Simulation summary

| Crystal | System | Theory | Remark | Result |
|---|---|---|---|---|
| pseudomorphic Si$_{0.5}$Ge$_{0.5}$(001)-2×1 on the Si lattice (−2.0% strain), with co-adsorbed H on sites surrounding the reaction site | reaction SiHCl3(g) → SiHCl2* + Cl* (dissociative adsorption) at the two atoms of one dimer (bare Si and bare Si), 2.36 nm² cell | RPBE//r2SCAN+rVV10 | not checked against measurements; one random arrangement of the alloy | reactant adsorption energy (negative if bound) 0.29 eV; E$_{rxn}$ (product vs. separated reactants) -1.40 eV |
| Cl-covered Si(001)-2×1, strained by −1.5% in its plane | reaction H(g) + Cl* → HCl(g) (abstraction by a radical) at a surface Si atom, 2.29 nm² cell | RPBE//r2SCAN+rVV10 | not checked against measurements | reactant adsorption energy (negative if bound) 0.04 eV; reaction energy with both reactants and products at infinite separation -0.74 eV; E$_{rxn}$ with the gaseous product still adsorbed, relative to the separated reactants -0.70 eV; energy cost of desorbing the gaseous product from the surface -0.04 eV |